First-principles data

Crystal & Space group & Method & Remark & Mixing energy relative to Sn3Si5 and Ge3Si5 in the Cm structure [meV per atom] \\
\hline
ordered Sn0.0625Ge0.3125Si0.625 & P1 & PBE0 & doubtful: it includes the strain energy of another functional's geometry & 12.78 \\
ordered Sn0.125Ge0.25Si0.625 & Cm & PET-OMAD-S (machine-learned potential) & - & 15.24 \\